Computed values

Crystal, Symmetry, Case, Functional, Lattice constant a [Å], Lattice constant b [Å], Lattice constant c [Å], Mean distance from the doped site to its 4 nearest neighbours [Å], Change in volume per atom [%]
ScGa3Al2N6, Cm, "C substituting for N (next to 2 Ga and 2 Sc), 5.56% C", DFT-r2SCAN, 11.77, 3.203, 7.655, 2.031, 0.680